Simulation summary

Crystal; Space group; Functional; DOS near EF (about ±0.2 eV) [states/eV per atom]
iridium ditelluride (IrTe₂); C2/m, monoclinic; r2SCAN+rVV10; 0.169